DFT results

formula & space group & system & method & result \\
\hline
SbAsTe3 & P3m1 & temperature: 300, doping: 18 & scattering in proportion to the density of states in r2SCAN & Seebeck coefficient α (n-type, carrier concentration 10¹⁸/cm³, 300 K, τ(E) ∝ 1/DOS(E)) -339 μV K⁻¹; Seebeck coefficient at 300 K and a hole concentration of 10¹⁸ cm⁻³ with a scattering rate proportional to the density of states 362 μV K⁻¹ \\
La3Y2Si3 & P63/mcm & - & r²SCAN & heat of formation -0.68 eV per atom \\
niobium pentoxide & I-4 & - & r²SCAN & optical permittivity ε_opt 5.25; frequency of the lowest-lying optical mode -118 cm-1; highest Γ-point phonon frequency including LO–TO splitting 989 cm-1; largest principal refractive index 2.29; largest principal Born effective charge of Nb 11.05 e \\
lithium hydroxide & I41/acd & - & r²SCAN & r2SCAN harmonic volumetric specific heat at 298 K 3.27 MJ/(m³·K) \\
Ba3SeS2 & P-3m1 & - & HSE & theoretical smallest direct gap 3.14 eV; ρ 4.51 g/cm^3; energy above the convex hull of competing phases 4 meV/atom \\
Ba2NI & R3m & - & DD-r2SCANH with spin-orbit coupling & offset of the lowest direct gap above the band gap computed with DD-r²SCANH 0.00 eV \\
NaBaNiGe & Cmcm & - & r²SCAN & net magnetic moment μ 0.00 μB/atom \\
Na2ZnSiSe4 & Pc & - & the Wannier-Mott model (on r2SCAN's masses and permittivity) & exciton Bohr radius (Wannier-Mott model) 13.8 Å; Wannier-Mott exciton binding energy 0.105 eV \\